Computed values

## zinc-blende GaSb (space group F-43m)
HSE results
gallium–antimony distance for the 4 closest antimony neighbors: 2.64 angstrom
Ga–Sb stretching force constant for the 4 nearest Sb neighbors: 5.4 eV/Å²